Task: estimate the transition-state theory on optB88-vdW//r2SCAN+rVV10 result for the reaction F* + MoOCl4 → MoOFCl4* (bound by one of its O in the place of that F) on a-Al<sub>2</sub>O<sub>3</sub> (F coverage: 7.2 nm⁻²) (1.11 nm² periodic slab, gas held at 10 Pa) (remark: r2SCAN+rVV10 missed its lab check on sticking probabilities; includes a rearrangement of the surface; one patch of a glass that a learned potential made; the slab has a lower form; with estimated vibrations).
Answer: log10 of the rate constant of the reaction from the adsorbed state in s⁻¹ (250 °C) 1.7

Task: estimate the r2SCAN+rVV10 result for HfO<sub>2</sub> (polar orthorhombic Pca2₁) doped with La on 18.8% of the cation sublattice and charge-balanced by vacancies on 4.69% of O sites (stress-free, one Hf<sub>26</sub>La<sub>6</sub>O<sub>61</sub> SQS, monodomain, 1 = long axis, 3 = polarization direction with fluorite as the nonpolar reference) (remark: the polar phase is strongly distorted).
Answer: clamped-ion piezoelectric constant e33 0.36 C/m², internal-strain part of the piezoelectric constant e33 -1.25 C/m² and clamped-ion elastic constant C33 409 GPa

Task: estimate the r2SCAN+rVV10//rev-vdW-DF2 result for surface-bound NbF on silicon-terminated NbSi<sub>2</sub>(10-12) (remark: the same calculation in rev-vdW-DF2 missed its lab check).
Answer: formation energy (against Nb(s), HF(g) and H2(g)) -2.06 eV

Task: estimate the harmonic transition-state theory on RPBE//rev-vdW-DF2 result for the decomposition of adsorbed Al(CH<sub>3</sub>CH(CH<sub>2</sub>)CH<sub>3</sub>)3Cl to adsorbed Al(CH<sub>3</sub>CH(CH<sub>2</sub>)CH<sub>3</sub>)3 and adsorbed Cl on IrAl(110) terminated by both Al and Ir (remark: the barrier may be far too high, as the path may not begin at the reactant's lowest pose; only an estimate, as no saddle converged).
Answer: log10 of the backward rate constant in s⁻¹ (300 °C, per site at unit coverages) 1.8